Calculated properties

[LDA] SrZnSb [C2/m, #12]: lowest optical phonon at the zone centre (negative if imaginary) = 78.10 cm⁻¹
[PBEsol] Pt₂CuAl [Fm3̄m, #225]: lowest optical phonon at the zone centre (negative if imaginary) = 112.5 cm⁻¹
[HISS] β-MoB [Cmcm]: lowest optical phonon at the zone centre (negative if imaginary) = 213.4 cm⁻¹
[MACE-MPA-0 (machine-learned potential)] Hf₂PdAg [P4/mmm, #123]: lowest optical phonon at the zone centre (negative if imaginary) = 65.06 cm⁻¹